| compound | space group | theory | bulk modulus [GPa] |
|---|---|---|---|
| MnGa₄ | Im3̄m, cubic | DFT (r2SCAN) | 89 |